Q: What does transition-state theory on rev-vdW-DF2//r2SCAN+rVV10 give for tricarbonyl(2,3-dimethylbutadiene)ruthenium adsorbed on O-precovered Ru(0001) (θ = 0.25 ML, hcp hollows, 2×2 structure) (in-plane cell area 1.01 nm², pressure of the gas 10 Pa) (remark: not checked against measurements)?
A: The base-10 logarithm of the equilibrium fractional coverage of the intact adsorbate at 250 °C, without reactions is 0.0.

Task: estimate the rev-vdW-DF2 result for Mo(C<sub>2</sub>H<sub>4</sub>)F<sub>5</sub> on the (110) surface of molybdenum (remark: this method missed its lab check; some starts fell apart, so it may be short-lived).
Answer: formation energy referenced to solid Mo and gas-phase CH<sub>4</sub>, HF and H<sub>2</sub> -2.74 eV

Q: What does B2GP-PLYP-D3(BJ)//ωB97X-D3(BJ) give for gaseous ReS2 (name: rhenium disulfide) (remark: not checked against measurements; spin-contaminated)?
A: The vertical IP is 9.05 eV.

Q: What does B3LYP-D4/C-PCM give for the aqueous oxidation of the Si-Si bond of SiH2(OH)-SiH2CH3 (a cluster model of carbon-doped silicon) by H2O2 (microsolvated by 3 additional H2O, c(etchant) = 1 mol/L, oxidation in multiple steps) (remark: this method missed its lab check)?
A: The free energy difference at 25 °C between the two points that fix the ωB97M-V barrier (upper minus lower) is 100.9 kJ mol⁻¹.

Q: What does PBE0-D3(BJ)//ωB97M-V give for the gas-phase reaction Hf(OEt)4 → HfH(OEt)3 + MeCHO (remark: not checked against measurements; the saddle lies below the separated products)?
A: The enthalpy of activation at 298 K (one step) is 203.6 kJ mol⁻¹.

Task: estimate the LC-ωPBE-D3(BJ)/SMD//B3LYP-D4 result for the aqueous cleavage of the Si-N bond of Si(NHSiH3)2(OH)-NHSiH3 (a cluster model of silicon nitride) by HF with HCl (3 further explicit waters, etchant at 1 mol/L, its parts already together, associative path) (remark: this method missed its lab check; ωB97M-V's Si-N barriers are far below those from measured etch rates).
Answer: largest free energy barrier at 25 °C measured from the reactants or any preceding minimum 32.4 kJ mol⁻¹ and log₁₀(k<sub>TST</sub>/s⁻¹) per bond (25 °C, [preassociated etchant] = 1 M) 7.1

Q: What does r2SCAN+rVV10 give for NH2 adsorbed on bare Al(111) (coverage 0.91 per nm², intact)?
A: The min. d(N–Al), adsorbate N to surface Al is 2.00 Å and the largest change in d(N–H) from the free to the adsorbed molecule is -0.007 Å.

Q: What does r2SCAN-D4/SMD//B3LYP-D4 with no outer waters give for the aqueous conversion of [Ag(C3H4N2)(OH)] (linear, singlet, ligand bound by 1 ring N, protonated at ring N) to [Ag(C3H3N2)(H2O)] (linear, singlet, ligand bound by 1 ring N) (balanced by liquid water; ligand, in any protonation state: pyrazole) (remark: not checked against measurements)?
A: The standard free energy change ΔG° at 25 °C is 14.3 kJ mol⁻¹.